TiTa5Al2C4 (space group P-3m1), Si_C (next to 3 Ta and 3 Ti), 25% Si
functional: DFT (r2SCAN)
DOS within ~0.4 eV of E_F: 0.359 states/eV per atom

ScTa2Fe9 (space group C2/m), Pb substituting for Ta, 1 in 6
functional: hybrid DFT (HSE06)
DOS within ~0.4 eV of E_F: 0.458 states/eV per atom
spin polarization around the Fermi energy: -16.09 %
net spin magnetization integrated over the cell: 64.72 Bohr magnetons
maximum local spin moment: 3.019 Bohr magnetons

TiTaCo2Al4 (space group P4mm), V substituting for Ta, 1 in 4
functional: r2SCAN+rVV10
DOS within ~0.4 eV of E_F: 0.639 states/eV per atom

NbSnS2Se2 (space group P-1)
functional: rVV10
DOS within ~0.4 eV of E_F: 0.403 states/eV per atom